With HSE06 on r2SCAN geometries, we obtain for an In atom (bonded to 5 O; 3.45 Å from the defect) at an O vacancy (charge 0; the missing O was bonded to 1 Ga and 2 Zn; nearest metals Zn at 1.6 Å, Ga at 1.7 Å, Zn at 1.8 Å, Zn at 2.7 Å and Zn at 3.3 Å) in InGaZnO4 in the amorphous state (remark: such values missed their lab check, which had only other elements; a learned potential made the glass) an indium-115 quadrupolar coupling C_Q of -161 MHz.

With DFT-r2SCAN, we obtain for an In atom (bonded to 6 O; 3.71 Å from the defect) at an O vacancy holding one H (charge +1; as H on metal; the missing O was bonded to 2 In and 1 Ga; nearest metals Ga at 1.7 Å, In at 2.2 Å, In at 2.3 Å, Zn at 2.7 Å and Zn at 3.5 Å) in amorphous mixed oxide of indium, gallium and zinc in the atomic proportions 4:2:3 (remark: such values missed their lab check, which had only other elements; a learned potential made the glass) an indium-115 quadrupolar coupling C_Q of -159 MHz and a quadrupole asymmetry parameter η of 0.32.

Calculations on an In atom (bonded to 6 O at 2.06 to 2.33 Å) (the higher in coupling of 2 such) in amorphous mixed oxide of indium, gallium and zinc in the atomic proportions 4:1:1 (defect-free, quenched sample 4) with LAK on r2SCAN geometries (remark: such values missed their lab check, which had only other elements; a learned potential made the glass) yield an indium-115 quadrupolar coupling C_Q of 107 MHz.

Calculations on an In atom (bonded to 5 O at 2.07 to 2.28 Å) in amorphous mixed oxide of indium, gallium and zinc in the atomic proportions 10:1:1 (defect-free, quenched sample 2) with DFT-r2SCAN (remark: such values missed their lab check, which had only other elements; a learned potential made the glass) yield an indium-115 quadrupolar coupling C_Q of 132 MHz and a quadrupole asymmetry parameter η of 0.68.

With r2SCAN with semicore states, we obtain for an In atom (bonded to 6 O at 2.07 to 2.49 Å) in amorphous mixed oxide of indium, gallium and zinc in the atomic proportions 3:1:2 (defect-free, quenched sample 3) (remark: such values missed their lab check, which had only other elements; a learned potential made the glass) an indium-115 quadrupolar coupling C_Q of 295 MHz.

Calculations on an In atom (bonded to 7 O at 2.13 to 2.62 Å) in amorphous InGaO_x (In/Ga = 3/1) (defect-free, quenched sample 3) with LAK on r2SCAN geometries (remark: such values missed their lab check, which had only other elements; a learned potential made the glass) yield an indium-115 quadrupolar coupling C_Q of -132 MHz.

Calculations on an In atom (bonded to 5 O; 3.72 Å from the defect) at an O vacancy holding one H (charge -1; as H on metal; the missing O was bonded to 2 Ga and 1 Zn; nearest metals Ga at 1.7 Å, Ga at 1.9 Å, Zn at 2.4 Å, Ga at 2.6 Å and Ga at 3.7 Å) in amorphous mixed oxide of indium, gallium and zinc in the atomic proportions 2:1:1 with DFT-r2SCAN (remark: such values missed their lab check, which had only other elements; a learned potential made the glass; the structure isn't a minimum in HSE06; metals trap two of the electrons, and in HSE06 such forms are almost never as stable as charge +1; the sign means little, as η is near 1) yield an indium-115 quadrupolar coupling C_Q of 187 MHz and a quadrupole asymmetry parameter η of 0.90.